DFT results

cubic ordered Zr0.5Ti0.5F3 in Fm-3m | hybrid DFT (HSE06) | computed band gap Eg 1.6 eV